DFT results

1. polar orthorhombic (Pca21) Hf0.5Zr0.5O2 with La on 6.25% of the cation sites and H on 3.12% of the anion sites, stress-free, one quasi-random Hf15Zr15La2O62H2 cell, single domain, axis 1 the long one and 3 along the polarization as counted from fluorite: DFT-LDA (remark: not checked against measurements) piezoelectric constant e33 -1.66 C/m², piezoelectric constant e31 -1.23 C/m², piezoelectric constant e32 -1.48 C/m², piezoelectric constant e15 -0.16 C/m², piezoelectric constant e24 0.65 C/m²